First-principles data

Q: What does LDA give for a neutral H interstitial in CsKSeF6 [P312] (27-atom cell)?
A: The net spin magnetisation per cell is 1 Bohr magnetons and the largest local spin magnetic moment μ_spin is 0.242 Bohr magnetons.

Task: estimate the r2SCAN+rVV10 result for substitutional sulfur on the iodine site (S(I)) in CrLiCs₂I₆ [No. 164] (1-in-18 replacement).
Answer: net spin magnetisation per cell 8 Bohr magnetons and largest local spin magnetic moment μ_spin 3.190 Bohr magnetons

Task: estimate the BLYP result for the neutral arsenic self-interstitial (Asᵢ) in PtK₂As₂ [No. 15] (30-atom supercell) (remark: doubtful).
Answer: net spin magnetisation per cell 0.330 Bohr magnetons and largest local spin magnetic moment μ_spin 0.072 Bohr magnetons

Task: estimate the r²SCAN result for substitutional hafnium on the lutetium site (Hf(Lu)) in M-type TaLuO₄ [No. 15] (1-in-4 replacement).
Answer: net spin magnetisation per cell 1 Bohr magnetons

Task: estimate the HSE06 result for substitutional manganese on the aluminum site (Mn(Al)) (next to 1 C and 3 N) in Al₈C₃N₄ [No. 166] (1-in-24 replacement) (remark: doubtful).
Answer: net spin magnetisation per cell 3.83 Bohr magnetons

Q: What does r²SCAN give for substitutional silver on the cadmium site (Ag(Cd)) in CdPt₃O₆ [No. 65] (1-in-4 replacement) (remark: doubtful: the moment doesn't fit the electron count, so bands are partly filled on this k-mesh)?
A: The net spin magnetisation per cell is 0.564 Bohr magnetons and the largest local spin magnetic moment μ_spin is 0.193 Bohr magnetons.

Q: What does mTASK give for substitutional rhodium on the iron site (Rh(Fe)) (site 2 of 2) in beta-FeSi₂ (1-in-8 replacement)?
A: The net spin magnetisation per cell is 0.997 Bohr magnetons and the largest local spin magnetic moment μ_spin is 0.819 Bohr magnetons.

Task: estimate the r2SCAN+rVV10 result for substitutional chlorine on the tellurium site (Cl(Te)) in CoTeBr [No. 8] (1-in-12 replacement).
Answer: net spin magnetisation per cell 7 Bohr magnetons and largest local spin magnetic moment μ_spin 2.283 Bohr magnetons

Q: What does r²SCAN give for substitutional platinum on the silver site (Pt(Ag)) (4-fold site) in Ag₂SiS₃ [No. 14] (12.5% Pt-doped)?
A: The net spin magnetisation per cell is 1 Bohr magnetons.

Task: estimate the LDA result for substitutional rhenium on the gallium site (Re(Ga)) in spinel Ga₂ZnO₄ (6.25% Re-doped) (remark: doubtful: the moment doesn't fit the electron count, so bands are partly filled on this k-mesh).
Answer: net spin magnetisation per cell 2.131 Bohr magnetons and largest local spin magnetic moment μ_spin 1.684 Bohr magnetons

Q: What does HSE03 give for substitutional iron on the manganese site (Fe(Mn)) in a sheet of CoMn₂O₆ (25% Fe-doped) (remark: not the ground state; doubtful: the cells may be in different spin or electronic states, so their differences needn't come from the stated change)?
A: The net spin magnetisation per cell is 11 Bohr magnetons.

Task: estimate the HSE03 result for Al substituting for V in 1T-VS2 [P-3m1] (25% Al).
Answer: net spin magnetisation per cell 2.473 Bohr magnetons and largest local spin magnetic moment μ_spin 1.109 Bohr magnetons

Q: What does SCAN+rVV10 give for a neutral lithium interstitial (Liᵢ) in Lu₂Ba₂O₅ [No. 46] (36-atom supercell)?
A: The net spin magnetisation per cell is 1 Bohr magnetons and the largest local spin magnetic moment μ_spin is 0.066 Bohr magnetons.

Q: What does PBEsol give for substitutional cobalt on the magnesium site (Co(Mg)) in Mg₂Si [No. 225] (1-in-16 replacement) (remark: doubtful: the moment doesn't fit the electron count, so bands are partly filled on this k-mesh)?
A: The net spin magnetisation per cell is 0.630 Bohr magnetons and the largest local spin magnetic moment μ_spin is 0.567 Bohr magnetons.

Task: estimate the r2SCAN+SOC result for Cr substituting for Ge in GeS2 [P42/nmc] (1 in 8).
Answer: net spin magnetisation per cell 1.989 Bohr magnetons, largest local spin magnetic moment μ_spin 2.070 Bohr magnetons and largest magnitude of the atomic orbital moment μ_L 0.023 Bohr magnetons

Task: estimate the r2SCAN+rVV10 result for a neutral oxygen vacancy (V(O)) in NiIrRa₂O₆ [No. 225] (30-atom supercell).
Answer: net spin magnetisation per cell 13 Bohr magnetons and largest local spin magnetic moment μ_spin 1.746 Bohr magnetons